Simulation summary

ordered In0.4Al0.6Sb in I-4m2, (100) surface plane, 6.7 Å film by HISS -> theoretical smallest direct gap 1.160 eV